Computed values

When InAs2Se6 (No. 15) is calculated with HSE06, the computed E_gap is 0.00 eV.